Crystal & Symmetry & System & Method & Remark & Result \\
\hline
LaRh2Si2 & #139 & - & DFT (r2SCAN) & - & superconducting transition temperature for μ* = 0.10 1.2 K; superconducting transition temperature for μ* = 0.16 0.22 K \\
barium manganese niobate & #164 & - & r2SCAN+U & - & phonon free energy at 50 K 54 meV per atom; phonon free energy at 100 K 52 meV per atom; phonon free energy at 200 K 39 meV per atom; phonon free energy at 298 K 18 meV per atom; phonon free energy at 600 K -86 meV per atom; phonon free energy at 1000 K -280 meV per atom \\
ZnAlON & #26 & - & DFT (r2SCAN) & - & ω_max 904 cm^-1; highest zone-centre LO frequency 904 cm^-1; mean phonon frequency 426 cm^-1; Debye temperature from the mean phonon frequency 816 K; largest phonon band gap 9 cm^-1; energy of zero-point lattice vibrations 79.1 meV per atom \\
post-perovskite calcium ruthenium trioxide & - & - & DFT (r2SCAN) & - & dν/dP of the highest-wavenumber mode 5.4 cm-1/GPa; Grüneisen parameter of the highest-frequency mode 1.28; minimum Grüneisen coefficient of vibrational modes with wavenumbers of at least 50 cm-1 0.7; incompressibility 173 GPa \\
La2Ru2Zn3 & #12 & - & DFT (r2SCAN) & - & phonon energy at 50% accumulation of the 77 K electrical resistivity 8.6 meV \\
SrSnGeO5 & #15 & electron carriers & HSE06 with spin–orbit coupling & - & Seebeck coefficient (1e+18 cm⁻³ doping, 300 K) -358 μV/K; Seebeck coefficient (1e+19 cm⁻³ doping, 300 K) -172 μV/K; Seebeck coefficient (1e+20 cm⁻³ doping, 300 K) -49 μV/K \\
ZnC4O4·2H2O & #15 & electron carriers & HSE06 with spin–orbit coupling & The electrons are so heavy that they may hop rather than move in bands, which the calculation assumes & Seebeck coefficient (1e+18 cm⁻³ doping, 300 K) -786 μV/K; Seebeck coefficient (1e+19 cm⁻³ doping, 300 K) -588 μV/K; Seebeck coefficient (1e+20 cm⁻³ doping, 300 K) -390 μV/K; Seebeck coefficient (1e+21 cm⁻³ doping, 300 K) -192 μV/K \\
niobium oxide diiodide & #5 & electron carriers & HSE06 with spin–orbit coupling & - & Seebeck coefficient (1e+18 cm⁻³ doping, 300 K) -574 μV/K; Seebeck coefficient (1e+19 cm⁻³ doping, 300 K) -378 μV/K; Seebeck coefficient (1e+20 cm⁻³ doping, 300 K) -200 μV/K; Seebeck coefficient (1e+21 cm⁻³ doping, 300 K) -39 μV/K \\
orthorhombic GeS2 & Fdd2 & electrons & r2SCAN with spin–orbit coupling & - & Seebeck coefficient (1e+18 cm⁻³ doping, 900 K) -741 μV/K; Seebeck coefficient (1e+19 cm⁻³ doping, 900 K) -542 μV/K; Seebeck coefficient (1e+20 cm⁻³ doping, 900 K) -345 μV/K; Seebeck coefficient (1e+21 cm⁻³ doping, 900 K) -153 μV/K \\
Co(SO4)F & #2 & - & r2SCAN+U & - & average second-order on-site IFC of Co atoms 277 N/m; average second-order on-site IFC of S atoms 1129 N/m; average second-order on-site IFC of O atoms 361 N/m; average second-order on-site IFC of F atoms 121 N/m \\
Cd4Te3Se & #215 & - & DFT (r2SCAN) & - & powder SHG coefficient 50.6 pm/V; maximum SHG coefficient d for parallel pump and harmonic polarizations 69.1 pm/V; refraction index 2.706; Miller coefficient 0.200 pm/V \\
MgHgS2 & #160 & positive charge carriers (holes) & r2SCAN with spin–orbit coupling & The undoped crystal's own electrons and holes change the coefficient by 10 μV/K or more up to 10¹⁸ per cm³ at 900 K, and the second set's often at heavier doping and lower temperature too. Those values hang on the gap, and on giving electrons and holes the same relaxation time. r2SCAN usually makes a gap too narrow. HSE06 gives these bands a gap of 1.68 eV & Seebeck coefficient (1e+18 cm⁻³ doping, 900 K) 699 μV/K; Seebeck coefficient (1e+19 cm⁻³ doping, 900 K) 523 μV/K; Seebeck coefficient (1e+20 cm⁻³ doping, 900 K) 326 μV/K; Seebeck coefficient (1e+21 cm⁻³ doping, 900 K) 140 μV/K \\